Compound & Symmetry & System & Functional & Remark & Result \\
\hline
BN(110) (F-43m)/Bi$_{12}$GeO$_{20}$(110) (I23) heterostructure & - & - & r2SCAN+rVV10 with HSE06 band edges & this method missed its lab check & CBM of the film relative to the substrate 2.57 eV \\
In(101) on BeO(10−10) (wurtzite structure) & - & - & r2SCAN+rVV10 & - & interfacial separation 3.00 Å \\
YAu$_2$Zn$_3$ & P6/mmm & 197Au nuclear gamma resonance (NGR) spectrum & DFT (r2SCAN) & - & quadrupolar splitting for Au -1.08 mm/s; Au-site V$_{zz}$ -10.2 ×10²¹ V/m²; asymmetry parameter η of the Au EFG tensor 0.00 \\
Na$_2$PtC$_2$ & P-3m1 & - & r2SCAN shifted to the HSE06 gap & - & E$_{onset}$ (direct absorption, α = 10/μm) 1.51 eV; α$_{dir}$(589 nm) 19 per μm \\
potassium & Im-3m & - & MS2 & - & elastic stiffness c33 4.1 GPa \\
Ba$_3$InRu$_2$O$_9$ & P6$_3$/mmc & - & r2SCAN + SOC & - & local orbital moment on Ru for spin quantisation along the c axis -0.015 μB; local orbital moment on Ru for spin quantisation along the a axis 0.018 μB \\
La$_2$PdPt & R-3m & - & DFT (r2SCAN) & - & Pt-site V$_{zz}$ 1.69 ×10²¹ V/m²; asymmetry parameter η of the Pt EFG tensor 0.00 \\
MgPtGa$_4$ & Cmcm & - & DFT (r2SCAN) & - & Pt-site V$_{zz}$ 9.99 ×10²¹ V/m²; asymmetry parameter η of the Pt EFG tensor 0.90 \\
Tl3SbS4 & P-1 & - & HSE06 + SOC & - & intrinsic Seebeck coefficient along the direction of highest electrical conductivity at 900 K -338 μV K⁻¹; S (undoped, second-best conducting axis, 900 K) -740 μV K⁻¹; zero-doping Seebeck coefficient at 900 K in the third most conductive principal direction -234 μV K⁻¹ \\
K2OsO4 & C2/m & - & DFT (r2SCAN) & - & Os-site V$_{zz}$ 8.83 ×10²¹ V/m²; asymmetry parameter η of the Os EFG tensor 0.49; Os quadrupolar coupling magnitude 184 MHz; max. NQR freq. (Os) 95.5 MHz \\
Mn$_2$Co$_3$Ge & P-3m1 & - & r2SCAN + SOC & - & MCA constant -0.061 MJ/m³; MCA energy -0.0053 meV per magnetic atom \\
Mg$_8$Ir$_2$In & C2/m & - & DFT (r2SCAN) & - & Ir-site V$_{zz}$ -4.09 ×10²¹ V/m²; asymmetry parameter η of the Ir EFG tensor 0.72; Ir quadrupolar coupling magnitude 80.8 MHz; max. NQR freq. (Ir) 43.7 MHz \\